Simulation summary

hybrid DFT (HSE06) run on CaBiSe2Br (space group C2/m, no. 12), biaxially strained by -0.75% in the (001) plane finished: theoretical band-gap energy = 2.30 eV
HSE06+D3(BJ) run on In3GaSe3S (space group R3m, no. 160), [11-20]–[0001] shear strain: +3.6% finished: theoretical band-gap energy = 1.28 eV